Within r2SCAN meta-GGA, HfTi8PbSi2C6 [R3m] is found to have a shear modulus of 125.8 GPa and a Young's modulus of 305 GPa.
TlAgHg2Si2O2F12 [P1, #1] was studied in r2SCAN meta-GGA, where its volume per atom equals 12.2 Å³/atom.
Within r2SCAN+U+rVV10, Fe3Sb7O14Br2 [R3, #146] is found to have a magnetization allowing for noncollinear spins of 0.00 T and a net magnetic moment per magnetic atom with unconstrained spin directions of 0.00 μ_B.
Within r2SCAN meta-GGA, Ti2GeO2 [Pnma, #62] is found to have a net spin moment of 0.00 μ_B/atom.
Zn2Ni2O5 [P-1, #2] was studied in r2SCAN+U, where its calculated energy band gap equals 0.00 eV.
Ca2VO4 [Pbca] was studied in r2SCAN+U, where its volume per atom equals 12.1 Å³/atom.
Within r2SCAN+U, alpha-cobalt sulphate is found to have a ρ of 3.84 g/cm3. Measurements on it find a density of 3.86 g/cm³ (α, 298 K, crystallographic).
MgGaIrO5 [P-1, #2] was studied in r2SCAN meta-GGA, where its largest atom-resolved magnetic moment equals 0.72 μ_B, its saturation magnetisation μ_0M_s equals 0.00 T and its min(E_non-FM) − EFM equals -26.5 meV per magnetic atom.
SrMo2O7 [P1, #1] was studied in r2SCAN meta-GGA, where its ρ equals 4.48 g/cm3, its energy above the convex hull of competing phases equals 17 meV/atom and its E_coh equals 5.77 eV atom⁻¹.
Within r2SCAN meta-GGA, MgMoO [Ima2, #46] is found to have a ρ of 5.53 g/cm3, an energy above the convex hull of competing phases of 908 meV/atom, an E_coh of 4.47 eV atom⁻¹ and a density of states at the Fermi energy of 0.33 per eV per atom.
Al2V3SiO8 [Amm2, #38] was studied in r2SCAN+U, where its incompressibility equals 206 GPa.
Within r2SCAN meta-GGA, MoSi3 [Pmma, #51] is found to have a volume per atom of 15.5 Å³/atom.